Q: What does DFT-r2SCAN give for a Zn atom (bonded to 4 O; 3.61 Å from the defect) at an O vacancy (charge 0; the missing O was bonded to 3 In and 1 Zn; nearest metals In at 1.3 Å, In at 2.1 Å, Zn at 2.2 Å, In at 2.9 Å and Ga at 3.0 Å) in amorphous InGaZnO4 (remark: such values missed their lab check; a learned potential made the glass; the sign means little, as η is near 1)?
A: The ⁶⁷Zn NMR quadrupolar coupling parameter C_Q is -11.5 MHz and the EFG tensor asymmetry is 0.99.